crystal & symmetry & system & theory & remark & A$_{iso}$(²⁹Si) [MHz] & ²⁹Si dipolar hyperfine coupling T (A∥ = a$_{iso}$ + 2T) [MHz] \\
\hline
4H-SiC & P6$_{3}$mc, #186 & silicon-on-carbon antisite defect neighboring a nitrogen-on-carbon substitution (SiC–NC), 4H polytype, charge 0, spin 1/2, on the hexagonal site of C and the quasi-cubic site of C, about Cs symmetry, nucleus: Si with 4 Si at 2.15 to 2.19 Å, part of the defect, 2.17 Å from the atom with the most spin & r2SCAN on HSE06 geometries & this charge is never the stable one; rough, as it's sensitive to the k-mesh; the isotropic part lacks core polarization & -25.3 & -1.48 \\
diamond cubic Si & Fd-3m & Au on Si's site next to Bi on Si's site, charge -1, spin 1/2, about C1 symmetry, nucleus: Si with 4 Si at 2.36 to 2.37 Å, 3.81 Å from the atom with the most spin, mean of 2 alike & HSE06 & the isotropic part lacks core polarization & -27.0 & -3.90 \\